monoclinic zirconia (space group P21/c), pair made of a hafnium substitutional on zirconium and a zirconium vacancy / PBE0 (remark: the host may rearrange around Hf_Zr–v_Zr(-1); Hf_Zr–v_Zr can rearrange into a lower defect; the host may rearrange around v_Zr(-1); v_Zr can rearrange into a lower defect) / E_bind (positive means attraction) for Hf_{Zr} (q = 0) + V_{Zr} (q = -1) → (Hf_{Zr}–V_{Zr}) (q = -1) 0.02 eV
HfNCl (space group R-3m), (0001) surface, ending in Cl over Hf / r2SCAN+rVV10 / surface relaxation Δz of the outer Cl atoms (relative to the slab center, outward positive) 0.00 angstrom